Computed values

amorphous InGaZnO_x (In/Ga/Zn molar ratio 5/1/6), In atom (bonded to 5 O; 3.00 Å from the defect) at an O vacancy (charge +2; the missing O was bonded to 3 In; nearest metals In at 2.3 Å, In at 2.5 Å, In at 3.0 Å, In at 3.2 Å and In at 3.3 Å)
functional: HSE06 on r2SCAN geometries
remark: such values missed their lab check, which had only other elements; a learned potential made the glass; includes a lasting rearrangement of the glass
C_Q (e²qQ/h) of ¹¹⁵In: 208 MHz

InGaZnO<sub>4</sub> (amorphous, quench rate = 270 K/ps), In atom (bonded to 6 O at 2.10 to 2.26 Å), undefected host, quenched structure no. 7
functional: r²SCAN
remark: such values missed their lab check, which had only other elements; a learned potential made the glass
C_Q (e²qQ/h) of ¹¹⁵In: 198 MHz
electric field gradient asymmetry parameter: 0.61

non-crystalline In<sub>2</sub>O<sub>3</sub>, In atom (bonded to 6 O; 3.58 Å from the defect) at an O vacancy (charge +2; the missing O was bonded to 4 In; nearest metals In at 2.2 Å, In at 2.5 Å, In at 2.9 Å, In at 3.0 Å and In at 3.6 Å)
functional: HSE06 on r2SCAN geometries
remark: such values missed their lab check, which had only other elements; a learned potential made the glass
C_Q (e²qQ/h) of ¹¹⁵In: -162 MHz

amorphous In-Ga-Zn oxide (In:Ga:Zn = 4:1:1), In atom (bonded to 6 O; 3.53 Å from the defect) at an O vacancy (charge 0; the missing O was bonded to 1 In and 2 Ga; nearest metals Ga at 1.4 Å, In at 1.9 Å, Ga at 2.0 Å, In at 3.5 Å and In at 3.6 Å)
functional: r²SCAN
remark: such values missed their lab check, which had only other elements; a learned potential made the glass
C_Q (e²qQ/h) of ¹¹⁵In: -93 MHz
electric field gradient asymmetry parameter: 0.70

amorphous In-Ga-Zn oxide (In:Ga:Zn = 10:1:1), In atom (bonded to 5 O at 2.09 to 2.22 Å), defect-free, quenched sample 1
functional: LAK on r2SCAN geometries
remark: such values missed their lab check, which had only other elements; a learned potential made the glass; the sign means little, as η is near 1
C_Q (e²qQ/h) of ¹¹⁵In: 249 MHz

amorphous In-Ga-Zn oxide (In:Ga:Zn = 5:1:3), In atom (bonded to 6 O at 2.12 to 2.38 Å), defect-free, quenched sample 3
functional: HSE06 on r2SCAN geometries
remark: such values missed their lab check, which had only other elements; a learned potential made the glass
C_Q (e²qQ/h) of ¹¹⁵In: -183 MHz

amorphous In-Ga oxide (In:Ga = 2:1), In atom (bonded to 6 O at 2.08 to 2.51 Å), defect-free, quenched sample 1
functional: LAK on r2SCAN geometries
remark: such values missed their lab check, which had only other elements; a learned potential made the glass; the sign means little, as η is near 1
C_Q (e²qQ/h) of ¹¹⁵In: 200 MHz

amorphous In-Zn-O with In:Zn = 1:1, In atom (bonded to 6 O; 3.15 Å from the defect) at interstitial H (charge +1; as a hydroxyl; nearest metals In at 2.5 Å, In at 2.6 Å, In at 2.9 Å, In at 3.2 Å and Zn at 3.2 Å)
functional: LAK on r2SCAN geometries
remark: such values missed their lab check, which had only other elements; a learned potential made the glass; includes a lasting rearrangement of the glass
C_Q (e²qQ/h) of ¹¹⁵In: 235 MHz